* Ta2RuCoSi2 [R-3m]: GGA-PBEsol bulk modulus 199 GPa
* AgBi2S3F [P21/m]: HSE (remark: doubtful: it relaxed to a cell whose proportions differ from the given one's by over 8%) formation energy -0.67 eV/atom
* monoclinic Sc5NCl8 [C2/m], neutral scandium vacancy (12-fold site), cell size N_atoms = 28: r²SCAN (remark: doubtful: the result may have an error that comes from the set-up or the analysis) mean outward shift of the defect site's first shell of neighbours 0.248 Å
* CsGeTaS5 [P-1]: GGA-PBEsol volume 26.1 Å³/atom
* hexagonal chromium diboride [P63/mmc], neutral boron vacancy (site 2 of 3), cell size N_atoms = 48: HSE12 density of states within about 0.4 eV of the Fermi level 0.225 states/eV per atom
* cubic InNiCoHf [F-43m]: HSEsol density of states within about 0.2 eV of the Fermi level 0.121 states/eV per atom, spin polarisation near the Fermi level 99.33 %, largest spin moment on one atom 1.727 μB
* Zr2CoS4 [Cm], (010) surface, 7.2 Å film: HSE (remark: doubtful) computed band gap 0.59 eV
* 15R-carborundum [R3m], gold substituting for silicon (site 2 of 5), 1/20 substitution: GGA-PBEsol (remark: doubtful: the moment doesn't fit the electron count, so bands are partly filled on this k-mesh) net spin moment of the cell 0.875 μB, largest spin moment on one atom 0.133 μB